DFT (PBEsol) predicts that ordered Mg<sub>0.5</sub>Hg<sub>0.5</sub>S in P3m1 has a mean electron mass of 0.11 m_e.
DFT (r2SCAN) predicts that K<sub>2</sub>AcSbSe<sub>4</sub> in P2/m (remark: doubtful) has a mean electron mass of 0.31 m_e.
DFT (r2SCAN) predicts that AgAlSiTe<sub>3</sub>Se in P1 has a mean electron mass of 0.55 m_e.
DFT (LDA) predicts that KRbCdFCl<sub>3</sub> in Imm2 has a mean electron mass of 0.45 m_e.